Computed values

HfPd2In [Fm-3m]
functional: PET-OMat-S (machine-learned potential)
formation energy from the elements: -0.68 eV per atom

tetragonal Mg$_2$Cd$_2$ZnTe$_5$ [I$\bar{4}$m2, no. 119]
functional: DFT-PBEsol
C13: 34.56 GPa
C33: 52.66 GPa
C44: 18.82 GPa
Poisson's ratio (Hill): 0.344
polycrystalline longitudinal sound velocity: 3.454 km s⁻¹
transverse wave speed c$_T$ in a polycrystalline solid: 1.686 km s⁻¹

tetragonal WZn$_2$Ga [P4/mmm, no. 123]
functional: vdW-DF2
density of states N(E) averaged over approximately E$_F$ ± 0.2 eV: 0.689 states/eV per atom
mean Fermi speed: 3.853 10⁵ m/s
isotropic shear modulus μ (Hill approximation): 31.42 GPa
Young's modulus E in the Hill approximation: 85.72 GPa
C11: 131.7 GPa
C12: 112.5 GPa

WMo2STe3Se2 [Cm], +3% biaxial strain in the (001) plane, other dimensions held
functional: DFT-HSE06
computed band gap: 0.94 eV

hexagonal Fe$_3$GaPb$_2$ [P6/mmm, no. 191]
functional: DFT-HSE06
mean atomic volume: 19.7 Å3/atom

rhombohedral Pb$_3$SnSe$_3$Te [R3m, no. 160], under biaxial strain of -1% in the (0001) plane
functional: DFT-HSE06
computed band gap: 0.68 eV

tetragonal Ti$_5$Cu$_3$ [P4/mmm, no. 123]
functional: DFT-PBEsol
formation energy from the elements: -0.10 eV per atom

orthorhombic Cr$_2$Ni$_3$Pt$_3$ [Fmmm, no. 69]
functional: DFT-HSE06
remark: doubtful: the cell isn't fully relaxed
density of states N(E) averaged over approximately E$_F$ ± 0.4 eV: 0.421 states/eV per atom
spin polarisation of the electronic states near the Fermi level: 29.75 %
isotropic shear modulus μ (Hill approximation): 64.86 GPa
Young's modulus E in the Hill approximation: 171.2 GPa
highest Γ-point phonon frequency of the simulation cell: 263.0 cm^-1
maximum atom-resolved spin moment: 3.600 μ_B